Calculated properties

Q: What does ωB97M-V//ωB97X-D3(BJ) give for the gas-phase dissociative electron attachment e⁻ + InCl2(NHtBu) → InCl(NHtBu) + Cl⁻ (remark: not checked against measurements)?
A: The thermodynamic threshold (T = 0 K) is 0.32 eV.

Q: What does one-shot HSE06 on r2SCAN+rVV10 orbitals and geometries give for a vacuum-separated Hf0.5Zr0.5O2 (100) slab containing 6 cation planes and constructed from the nonpolar orthorhombic structure (space group Pbcn) (-3% equibiaxial strain, adsorbate-free, plane-by-plane Hf/Zr alternation, hkl relative to a 4.9 × 5.7 × 5.2 Å cell) (remark: not checked against measurements)?
A: The excess energy of the equally strained parent bulk over the zero-strain bulk monoclinic polymorph (P21/c) is 130.5 meV per cation.

Q: What does DFT (LDA) give for a bilayer of α-In2Se3 (fourfold side down) on α-In2Se3 (fourfold side up) sliding from AcBbA BcCaB to AcBbA CaAbC stacking (at +1% biaxial strain, sites lettered from the bottom, anions in capitals) (remark: the same calculation in r2SCAN+rVV10 missed its lab check; a layer's own planes slip at some shifts, so it may keep its form only by symmetry)?
A: The shear domain-wall width w from the Frenkel-Kontorova (FK) model is 3.20 nm.

Task: estimate the r2SCAN+rVV10 result for a Br atom (in Br3Hf; bonded to Hf) of reacted HfBr4 (split into Br3Hf (on Hf and O) and Br (on Hf)) on hydroxylated m-HfO2(-111) slab with 2.3 singly coordinated and 2.3 bridge-bonded OH groups per nm² of surface (surface concentration Γ = 0.76 nm⁻²) (remark: other products may be lower).
Answer: r(Br-Hf) 2.50 Å and vertical distance above the highest heavy atom of the adsorbate-free surface 2.7 Å

Q: What does HISS give for molecular N2 trapped interstitially in an amorphous In/Ga/Zn oxide, In:Ga:Zn = 1:1:4 (site beside a cavity, molecular N2 when q = 0, metal-bonded through only one N, N–Zn bond length 2.44 Å, n-type limit with EF at the CBM, vs. N2 gas) (remark: a learned potential made the glass; not checked against measurements; without dispersion; one site in one model)?
A: The defect formation energy E^f[X^q] for q = 0 is 1.08 eV.

Q: What does r2SCAN + transition-state theory with a kT/h prefactor give for near-interface trivalent silicon (two N back bonds, one O back bond), Si4O5N2 on Si(001) (1.9 Å into the amorphous Si4O5N2 from interface 1, total charge 0, reaction: Si-H + HCl → Si-Cl + H2) (remark: one path at one site in one model; not checked against measurements)?
A: The lg(kf/s⁻¹), ZPE-corrected, at 125 °C is -8.9, the lg(kf/s⁻¹), ZPE-corrected, at 400 °C is 0.2, the log10 of the backward rate constant in s⁻¹, including ZPE correction, at 125 °C is -14.3 and the log10 of the backward rate constant in s⁻¹, including ZPE correction, at 400 °C is -2.9.

Task: estimate the optB88-vdW//r2SCAN+rVV10 result for the reaction N-H* + RuCp2 → N-Ru(C5H5)* + CpH (RuCp2 = bis(cyclopentadienyl)ruthenium) on amorphous Si3N4 with 4.3 NH2 and 4.3 NH per nm² (1.16 nm² cell) (remark: not checked against measurements; its edge-sharing tetrahedra may be unusually reactive; one patch of a glass that a learned potential made; the slab has a lower form).
Answer: final-state energy with products adsorbed, relative to reactants at infinite separation 0.73 eV, ΔE_rxn (separated reactants → separated products) 1.65 eV and by-product desorption energy 0.92 eV

Q: What does r2SCAN+rVV10 give for the etch step *Re + *Cl → ReCl(g) (the Re is an adatom, and takes Cl from the terrace) on Re(0001) at a terrace loading of 1.0 Cl/nm² (1.05 nm² slab cell) (remark: not checked against measurements; the open-shell product is less sure)?
A: The ΔE_rxn (to separated products) is 6.63 eV and the E_des of the gaseous product is 6.84 eV.

Q: What does transition-state theory on r2SCAN+rVV10 give for ethanol adsorbed on bare TiN(100) surface (10 Pa gas pressure, 1.16 nm² cell) (remark: not checked against measurements)?
A: The lg θeq for molecular adsorption at 250 °C, with no reactions considered is -4.5.

Task: estimate the DFT-PBEsol result for Ta/Cu(100) (single adatom) (unreacted adsorbed state) (remark: the same calculation in r2SCAN+rVV10 missed its lab check).
Answer: adsorption energy relative to the isolated gas-phase atom (positive = exothermic) 5.26 eV

Task: estimate the optB88-vdW//rev-vdW-DF2 result for MoCl5 adsorbed on NH-precovered Mo(110) with 10.7 NH per nm² (slab cell with a surface area of 1.12 nm²) (remark: the same calculation in rev-vdW-DF2 missed its lab check on clean surfaces; the layer rearranges into a higher form than its reference, and a lower one may exist; an adsorbed state may be short-lived; it may split as it lands).
Answer: E_ads − E_ads(clean surface), positive if weaker 3.16 eV

Q: What does scalar-relativistic ωB97M-V give for a two-atom system of uncharged Li and Hg in free space (zero of energy at infinitely separated atoms, lowest electronic state obtained) (remark: not checked against measurements)?
A: The interaction energy at a separation of 0.125 Å is 9862.5 eV, the interaction energy at a separation of 0.15 Å is 6999.1 eV, the interaction energy at a separation of 0.2 Å is 3879.5 eV, the interaction energy at a separation of 0.25 Å is 2390.0 eV, the interaction energy at a separation of 0.3 Å is 1580.5 eV and the interaction energy at a separation of 0.35 Å is 1086.4 eV.

Q: What does r2SCAN-D4//ωB97X-D3(BJ) give for the gas-phase dissociative ionization e⁻ + Ir(hfac)(C2H4) → Ir(hfac)⁺ + C2H4 + 2 e⁻ (hfac: hexafluoroacetylacetonato) (remark: not checked against measurements)?
A: The thermodynamic threshold (T = 0 K) is 10.56 eV.

Task: estimate the r2SCAN ΔSCF on r2SCAN+rVV10 geometries result for a surface Ni atom (bonded to H and 4 Si; 0.1 Å above the adsorbate-free surface's top heavy atom) beside reacted SiH2I2 (split into SiH2 (on Ni and Si), I (on Ni) and I (on Si)) on clean NiSi(010) (Pnma setting, b the shortest axis) (surface concentration Γ = 0.89 nm⁻²) (remark: its lab check passed, but had no case like this; the thin slab distorts; the surface is metastable, as it has a lower form; its calibration, in a metal, may not carry over; other products may be lower).
Answer: Ni 2p3/2 XPS peak position on a Fermi-referenced binding-energy scale calibrated with one measured line 852.99 eV

Q: What does B2GP-PLYP-D3(BJ)//ωB97X-D3(BJ) give for the gas-phase dissociative electron attachment e⁻ + AlH2(NMe2) → AlH2⁻ + NMe2 (remark: not checked against measurements)?
A: The thermodynamic threshold (T = 0 K) is 3.15 eV.

Q: What does r2SCAN+rVV10 give for the reaction Hf* + 4 F* + H2(g) → Hf vacancy + HfHF3(g) + HF(g) at a top Hf atom (originally bonded to 6 F) on a-HfF4 (1.39 nm² slab cell) (remark: this method missed its lab check on which materials etch; one site of one small amorphous model)?
A: The ΔE_overall per atom removed is 5.15 eV.

Q: What does LAK on r2SCAN geometries give for a Ga atom (bonded to 4 O at 1.82 to 1.88 Å) in non-crystalline In–Ga–Zn oxide with [In]:[Ga]:[Zn] = 1:3:6 (melt-quench model no. 2, without defects) (remark: such values missed their lab check; a learned potential made the glass; the sign means little, as η is near 1)?
A: The ⁷¹Ga C_Q is -11.9 MHz.

Q: What does HSE06 ΔSCF on r2SCAN geometries give for an O vacancy (V_O) in magnesium oxide (charge +2, atom: O with 6 Mg at 2.06 to 2.19 Å, 2.9 Å from the defect) (remark: such values missed their lab check)?
A: The O 1s XPS chemical shift relative to the defect-free host is 0.89 eV.

Q: What does DFT-r2SCAN give for polar orthorhombic (Pca21) ZrO2 with In on 3.12% of the cation sites and Nb on 3.12% of the cation sites (zero stress, single Zr30InNbO64 SQS, lowest-energy unconstrained switching path found, 32 f.u. reversed) (remark: not checked against measurements)?
A: The polarization switching barrier is 35.6 meV per formula unit.

Task: estimate the PBEsol on r2SCAN geometries result for the O PKA in alumina (corundum phase, site bonded to 4 aluminum atoms, 190-atom box at 0 K, one simulation with 46.9 eV transferred to the atom, knock-on in the [0.96 -1 0.04 0.74] direction, 29° from head-on with a bonded neighbor, initial line of flight missing the oxygen atom 2.6 Å ahead by 0.8 Å) (remark: not checked against measurements).
Answer: highest potential energy of any trajectory frame, referenced to the ideal crystal 32.27 eV

Task: estimate the DFT-r2SCAN result for polar orthorhombic (Pca21) HfO2 with Zr on 50% of the cation sites (stress-free, one quasi-random Hf16Zr16O64 cell, uniform polarization reversal with the polar and spacer layers swapping roles) (remark: the same calculation in r2SCAN+rVV10 missed its lab check; another path to the same state is lower; real films switch at far lower fields).
Answer: ideal coercive field from the steepest point of the switching energy profile, forward 14.1 MV/cm and backward-switching intrinsic Ec, from the steepest gradient of the energy–polarization path 14.0 MV/cm

Q: What does B2GP-PLYP-D3(BJ)//ωB97X-D3(BJ) give for gaseous Rh(EtCp)(CO)2 (name: dicarbonyl(ethylcyclopentadienyl)rhodium) (remark: not checked against measurements)?
A: The VIE is 7.49 eV, the adiabatic ionisation potential (AIP) is 7.31 eV, the adiabatic EA is 0.60 eV and the anion vertical detachment energy is 1.40 eV.

Q: What does r2SCAN with HSE06 band edges give for F at the O position (F_O) in monoclinic zirconia (Wyckoff 4e, neighbour shell 3 × Zr + 1 × O, d_avg = 2.21 Å) (remark: a further charge may be stable; this method missed its lab check)?
A: The highest stable charge q is 1 e and the lowest stable net charge is 0.00 e.

Task: estimate the DFT-r2SCAN result for substitutional Si (Si_C) in cubic carbon (Fd-3m) (ground-state configuration in each charge state).
Answer: diagonal component of the isotropic elastic dipole tensor, P11 = P22 = P33 (charge state 0, positive for lattice expansion) 25.4 eV